Simulation summary

r²SCAN+D4 gives Rb2CaZn2Se3S (Cm) (remark: doubtful) a direction-averaged hole mass m$_{h}$ (harmonic mean) of 0.801 m₀. HISS gives the (110) surface plane of Fe$_{3}$CoPt$_{4}$ (P4/mmm) (9.5-Å-thick slab) (remark: doubtful: the cells may be in different spin or electronic states, so their differences needn't come from the stated change) a vacuum work function of 4.64 eV. HSE06 predicts that the (110) surface of La5PtZn4 (P4/mmm) (5.2 Å film) has a calculated electronic band gap of 0.00 eV. TASK predicts that FePtCu (Imm2) has a calculated electronic band gap of 0.00 eV. r²SCAN+rVV10 gives N at the S position in Sr$_{2}$Fe$_{3}$O$_{3}$S$_{2}$ (Pbam) (1 out of 8) an electronic density of states near the Fermi level (within about 0.4 eV) of 0.215 states/eV per atom, a DOS spin polarization near E$_{F}$ of -89.05 %, a net magnetic moment of the simulation cell (spin only) of 49 μB and a maximum atom-resolved spin moment of 3.613 μB. PBEsol predicts that Ba$_{3}$NbFe$_{2}$O$_{9}$ (P$\bar{3}$m1) has an electronic density of states near the Fermi level (within about 0.4 eV) of 0.233 states/eV per atom, a DOS spin polarization near E$_{F}$ of -46.40 % and a maximum atom-resolved spin moment of 2.900 μB. HSE06 gives a neutral Zn-on-B antisite in LaIr$_{2}$Zn$_{2}$B (P4/mmm) (24-atom supercell, referenced to the pure elements) (remark: doubtful: it includes the strain energy of another functional's geometry) an E$_{form}$ of 2.42 eV. r²SCAN+D4 gives O at the N position (site 3 of 3) in B$_{3}$N$_{2}$P (C222) (1 out of 8) a net magnetic moment of the simulation cell (spin only) of 1 μB and a maximum atom-resolved spin moment of 0.125 μB. r²SCAN+SOC gives InGa$_{2}$P$_{2}$As (Imm2) a cell volume per atom of 22.8 Å3/atom. HSE06 gives Li$_{2}$PbGeCl$_{6}$ (R3) a calculated largest gap near E$_{F}$ of 4.762 eV and a calculated HOMO-LUMO gap of 4.762 eV. PBEsol predicts that AgTaS$_{3}$ (Cmcm) has a ΔH$_{f}$ of -0.74 eV/atom. HISS gives the (10-10) surface of FeCoNi2 (P-3m1) (8.5 Å film) a calculated electronic band gap of 0.00 eV. r²SCAN+rVV10 gives the (001) surface plane of Ba$_{2}$HfS$_{2}$Se$_{2}$ (I4/mmm) (16.2-Å-thick slab) a calculated lowest direct band-gap energy E$_{dir}$ of 1.023 eV. r2SCAN predicts that a neutral Pt-on-Rh antisite in Rh$_{2}$Pt (P$\bar{3}$m1) (27-atom supercell, Pt-rich conditions) has an E$_{form}$ of -0.05 eV. HSE06 gives the (010) surface plane of Pb$_{6}$Se$_{5}$ (C2/m) (6.3-Å-thick slab) (remark: doubtful: this k-mesh is coarse for a metal) an electron affinity (EA) of 4.76 eV. MS-B86bl predicts that a neutral Al vacancy in Ca$_{2}$AlGeP (P2$_{1}$/m) (30-atom supercell, referenced to the pure elements) (remark: doubtful: it includes the strain energy of another functional's geometry) has an E$_{form}$ of 1.85 eV. r²SCAN+rVV10 predicts that the (110) surface plane of MnFe$_{2}$PdNi$_{2}$ (P4/mmm) (3.7-Å-thick slab) has a magnetic moment of 2.10 Bohr magnetons per atom. HISS gives the (101) surface plane of Mn$_{3}$B$_{2}$ (P4/mbm) (5.1-Å-thick slab) a magnetic moment of 2.05 Bohr magnetons per atom. r2SCAN predicts that the (001) surface plane of UPO$_{4}$Cl (Cmcm) (3.5-Å-thick slab) has a magnetic moment of 0.29 Bohr magnetons per atom. PBEsol gives Co$_{3}$PtNi$_{2}$ (P3m1) a cell volume per atom of 11.5 Å3/atom. r2SCAN predicts that In at the Al position (site 2 of 2) in D022 TaAl$_{3}$ (I4/mmm) (1 out of 27) has a lattice parameter a of 3.848 Å, a c-axis length of 8.549 Å, an average distance from the impurity site to the 12 nearest atoms of 2.872 Å and a lattice volume change on a per-atom basis of 1.147 %. SG4 gives Re substituting for Se (site 1 of 3) in HfSe3 (P21/m) (1 in 24) (remark: doubtful: it includes the strain energy of another functional's geometry) an energy of substitution of 1.93 eV. r2SCAN gives TaNb2W3Al2 (C2) an electronic density of states near the Fermi level (within about 0.4 eV) of 0.891 states/eV per atom and a mixing energy relative to Ta$_{3}$W$_{3}$Al$_{2}$ and Nb$_{3}$W$_{3}$Al$_{2}$ in the R32 structure of -0.151 meV per atom. r2SCAN gives the (101) surface of NbPd2Al3 (P4/mmm) (5.6 Å film) a calculated electronic band gap of 0.00 eV. r2SCAN predicts that Nb3ON2 (P4/mmm) has a crystallographic density D$_{x}$ of 7.061 g cm⁻³, a ⟨d$_{NN}$⟩ of 2.090 Å, an avg. distance from O to its 4 NNs of 2.145 Å and an avg. distance from N to its 4 NNs of 2.103 Å. PBEsol predicts that LiMgH$_{3}$ (R$\bar{3}$) (remark: doubtful) has a direction-averaged hole mass m$_{h}$ (harmonic mean) of 1.046 m₀. HSE06 gives the (010) surface of In3GaNAs3 (Cm) (10.1 Å film) (remark: doubtful: it includes the strain energy of another functional's geometry) a surface energy per unit area of 0.39 J m⁻². GLLB-SC gives Hf$_{2}$ZrTiSe$_{8}$ (C2/m) a calculated lowest direct band-gap energy E$_{dir}$ of 0.571 eV. HSE06+D3(BJ) gives Al at the Sn position in Hf$_{2}$SnS$_{3}$Se$_{3}$ (P3m1) (1 out of 4) (remark: doubtful) a net magnetic moment of the simulation cell (spin only) of 0.500 μB and a maximum atom-resolved spin moment of 0.049 μB. LDA gives Cl substituting for O in GaPOS3 (P1) (25% Cl) a net magnetic moment of the simulation cell (spin only) of 1 μB and a maximum atom-resolved spin moment of 0.218 μB. r²SCAN+D3(BJ)-ATM predicts that the (010) surface plane of InAlTe$_{3}$ (Cc) (19.3-Å-thick slab) has a surface energy per unit area of 0.42 J m⁻². r2SCAN gives Au substituting for Pd (site 2 of 2) in Pd2Al (Pnma) (1 in 16) a lattice parameter a of 5.442 Å, a unit cell dimension b of 4.079 Å, a c-axis length of 7.829 Å, an average distance from the impurity site to the 13 nearest atoms of 2.817 Å and a lattice volume change on a per-atom basis of 0.827 %.